Simulation summary

crystal  space group  system  functional  remark  result
Sc2SiSe  No. 123  -  MS2  -  density of electronic states g(E) within roughly 0.2 eV on either side of the Fermi level 0.223 states/eV per atom; mean Fermi speed 4.846 10⁵ m/s
CuLa2N2  No. 139  -  SOGGA  -  density of electronic states g(E) within roughly 0.2 eV on either side of the Fermi level 0.318 states/eV per atom
WAlO4  No. 65  uniaxial strain ε = -3% along [001]  DFT (LDA)  -  density of electronic states g(E) within roughly 0.2 eV on either side of the Fermi level 0.208 states/eV per atom
VCu3  No. 225  -  hybrid DFT (HSE06)  -  density of electronic states g(E) within roughly 0.2 eV on either side of the Fermi level 0.372 states/eV per atom; mean Fermi speed 3.997 10⁵ m/s
ZrCo2As2  No. 139  -  TPSS  -  density of electronic states g(E) within roughly 0.2 eV on either side of the Fermi level 0.418 states/eV per atom; spin polarization near EF -13.58 %; largest single-site spin moment (m_max) 0.618 μB
LuAgZn2  R-3m  on the lattice of LaAgZn2  hybrid DFT (HSE06)  -  density of electronic states g(E) within roughly 0.2 eV on either side of the Fermi level 0.648 states/eV per atom; mean Fermi speed 6.213 10⁵ m/s
Ca3PdAg2  No. 123  -  BLYP  doubtful  density of electronic states g(E) within roughly 0.2 eV on either side of the Fermi level 0.537 states/eV per atom
Ni5InP  No. 123  -  AM05  -  density of electronic states g(E) within roughly 0.2 eV on either side of the Fermi level 0.227 states/eV per atom
Nb2VB4  No. 71  -  optB88-vdW  -  density of electronic states g(E) within roughly 0.2 eV on either side of the Fermi level 0.380 states/eV per atom
Nb4InGeN2  No. 187  -  hybrid DFT (HSE06)  -  density of electronic states g(E) within roughly 0.2 eV on either side of the Fermi level 0.382 states/eV per atom
Pt4Cd  No. 166  -  WC  -  density of electronic states g(E) within roughly 0.2 eV on either side of the Fermi level 1.242 states/eV per atom
kesterite Cu2NiSnS4  -  -  TASK  -  density of electronic states g(E) within roughly 0.2 eV on either side of the Fermi level 0.454 states/eV per atom; spin polarization near EF -80.79 %; largest single-site spin moment (m_max) 1.170 μB
CaOs2Al3  P4/mmm  -  HISS  -  density of electronic states g(E) within roughly 0.2 eV on either side of the Fermi level 0.337 states/eV per atom; G_VRH 88.12 GPa; polycrystalline Young's modulus (Hill) 213.3 GPa; single-crystal elastic constant C11 287.3 GPa; single-crystal elastic constant C12 79.62 GPa; single-crystal elastic constant C13 74.65 GPa
V4Cr  No. 166  shear strain of +1.5% between the [11-20] and [0001] directions  hybrid DFT (HSE06)  -  density of electronic states g(E) within roughly 0.2 eV on either side of the Fermi level 0.917 states/eV per atom; energy relative to the unstrained structure 0.471 meV/atom; stress in shear 0.866 GPa
IrAuSn4  No. 123  -  DFT (r2SCAN)  -  density of electronic states g(E) within roughly 0.2 eV on either side of the Fermi level 0.338 states/eV per atom; direction-averaged Drude plasma frequency 5.156 eV; bare in-plane plasma frequency ωp,ab 4.889 eV; intraband plasma energy for polarisation parallel to the c axis 5.653 eV; ρ0λ averaged over transport directions 16.15 10⁻¹⁶ Ω m²; resistivity–mean free path product in the basal plane 17.91 10⁻¹⁶ Ω m²
AgAl3  No. 47  -  hybrid DFT (HSE06)  -  density of electronic states g(E) within roughly 0.2 eV on either side of the Fermi level 0.261 states/eV per atom
TiMnSb  No. 129  -  MS0  -  density of electronic states g(E) within roughly 0.2 eV on either side of the Fermi level 0.458 states/eV per atom
Nb4Au  I4/m  -  hybrid DFT (HSE06)  -  density of electronic states g(E) within roughly 0.2 eV on either side of the Fermi level 0.653 states/eV per atom
La4CuIn3  No. 25  +1% strain along the [010] axis, no transverse cell relaxation  HISS+SOC  -  density of electronic states g(E) within roughly 0.2 eV on either side of the Fermi level 0.674 states/eV per atom
ordered Sn0.5Ge0.25Si0.25  No. 5  -  PBEsol+SOC  -  density of electronic states g(E) within roughly 0.2 eV on either side of the Fermi level 0.023 states/eV per atom
Rh2Cu  No. 139  lattice parameters set to Au2Cu values  DFT-PBEsol  -  density of electronic states g(E) within roughly 0.2 eV on either side of the Fermi level 1.695 states/eV per atom; mean Fermi speed 2.540 10⁵ m/s; direction-averaged Drude plasma frequency 4.981 eV; bare in-plane plasma frequency ωp,ab 5.189 eV; intraband plasma energy for polarisation parallel to the c axis 4.537 eV; ρ0λ averaged over transport directions 6.542 10⁻¹⁶ Ω m²
In2CuSn  No. 6  -  DFT-PBEsol  -  density of electronic states g(E) within roughly 0.2 eV on either side of the Fermi level 0.363 states/eV per atom; mean Fermi speed 8.902 10⁵ m/s
Ta2GaC MAX phase  No. 194  -2.4% biaxial strain parallel to (0001)  AM05  -  density of electronic states g(E) within roughly 0.2 eV on either side of the Fermi level 0.349 states/eV per atom; energy relative to the unstrained structure 17.39 meV/atom; ⟨σ∥⟩ (tension positive) -8.668 GPa
SnPbGe3Si3  No. 6  -1% biaxial strain parallel to (001)  r2SCAN+SOC  -  density of electronic states g(E) within roughly 0.2 eV on either side of the Fermi level 0.043 states/eV per atom